Computed values

Ni9SiTe2 (space group I4/mmm, no. 139) by r²SCAN (remark: the magnetic order is undecided) -> largest atomic magnetic moment 0.28 μ_B, J_s 0.05 T, abs(P(E_F)) 10 %, energy by which FM order is favored over the best competing order 3 meV per magnetic atom
MnPdHg (space group P21/m) by r²SCAN -> largest atomic magnetic moment 4.16 μ_B, J_s 0.00 T, abs(P(E_F)) 0.00 %, energy by which FM order is favored over the best competing order -48.2 meV per magnetic atom
NiZnP2S6 (space group P2_1/c, no. 14) by r2SCAN+rVV10 -> largest atomic magnetic moment 1.43 μ_B, J_s 0.00 T, energy by which FM order is favored over the best competing order -9 meV per magnetic atom
RuO2 (space group Pnma, no. 62) by r2SCAN+rVV10 -> largest atomic magnetic moment 0.72 μ_B, J_s 0.00 T, abs(P(E_F)) 0.00 %, energy by which FM order is favored over the best competing order -43 meV per magnetic atom
Ni5Sc (space group F-43m, no. 216) by r²SCAN -> largest atomic magnetic moment 0.86 μ_B, J_s 0.36 T, abs(P(E_F)) 79 %, energy by which FM order is favored over the best competing order 16 meV per magnetic atom
In2Mn3Cl8 (space group C2/m, no. 12) by r2SCAN+rVV10 -> largest atomic magnetic moment 4.43 μ_B, J_s 0.00 T, energy by which FM order is favored over the best competing order -3 meV per magnetic atom
η-Zn3Zr3O by r²SCAN -> largest atomic magnetic moment 0.04 μ_B, J_s 0.03 T, abs(P(E_F)) 10 %
NbScMn2O6 (space group R3, no. 146) by r2SCAN+U -> largest atomic magnetic moment 4.19 μ_B, J_s 0.00 T, energy by which FM order is favored over the best competing order -26 meV per magnetic atom